Computed values

When an O vacancy with added Cl near the interface of amorphous HfO2 on amorphous SiO2 (5.5 Å into the amorphous HfO2 from interface 1) is calculated with DFT (r2SCAN) (remark: one site in one model; shallow levels aren't counted; includes a wider rearrangement of the stack; its depth differs with its charge), the stable defect charge at E_F − E_V = 0, with E_V that of a-HfO2 is 1 e and the most stable charge state when E_F lies at the CBM of a-HfO2 is -1 e.